{"compound": "CaNi2P2", "space_group": "I4/mmm", "system": "(100) surface, 5.8 Å film", "method": "DFT (PBEsol)", "work function [eV]": 3.94}
{"compound": "Ni2Cu3", "space_group": "R-3m", "system": "(10-11) surface, 6.4 Å film", "method": "r2SCAN meta-GGA", "work function [eV]": 4.69}
{"compound": "Al2MnCu(110)", "space_group": "P4/mmm", "system": "thickness t = 6.0 Å", "method": "optB88-vdW", "work function [eV]": 4.53}
{"compound": "bcc K(001)", "system": "thickness t = 13.0 Å", "measured": "K (bcc, Im-3m): work function = 2.3 eV (polycrystal, photoelectric)", "method": "DFT-LDA", "work function [eV]": 1.14}
{"compound": "Cu2NiSn(001)", "space_group": "Cmcm", "system": "thickness t = 6.5 Å", "method": "BLYP", "work function [eV]": 4.07}
{"compound": "WGeSi", "space_group": "I4mm", "system": "(100) surface, 4.9 Å film", "method": "DFT-LDA", "work function [eV]": 4.83}
{"compound": "L10 NiFe(110)", "system": "thickness t = 14.0 Å", "method": "DFT (PBEsol)", "work function [eV]": 4.71}
{"compound": "CrB-type YGe", "space_group": "Cmcm", "system": "(010) surface, 21.5 Å film", "method": "DFT (PBEsol)", "work function [eV]": 2.58}
{"compound": "AuCu3Sn4", "space_group": "P-3m1", "system": "(10-10) surface, 3.6 Å film", "method": "r2SCAN meta-GGA", "work function [eV]": 4.46}
{"compound": "YSc4N5(110)", "space_group": "I4/mmm", "system": "thickness t = 9.1 Å", "method": "PW91", "remark": "doubtful", "work function [eV]": 3.03}
{"compound": "ZnNiTe2(10-10)", "space_group": "P-3m1", "system": "thickness t = 7.3 Å", "method": "DFT (PBEsol)", "work function [eV]": 4.73}
{"compound": "Sr2N(11-20)", "space_group": "R-3m", "system": "thickness t = 5.7 Å", "method": "DFT (PBEsol)", "work function [eV]": 2.31}